First-principles data

Within HSE06 on r2SCAN geometries, an O atom (bonded to 1 Ga and 2 Zn at 1.84 to 1.94 Å) in amorphous In-Ga-Zn oxide (In:Ga:Zn = 1:1:4) (defect-free, quenched sample 4) (remark: such values missed their lab check; a learned potential made the glass) is found to have an oxygen-17 quadrupolar coupling C_Q of 1.90 MHz.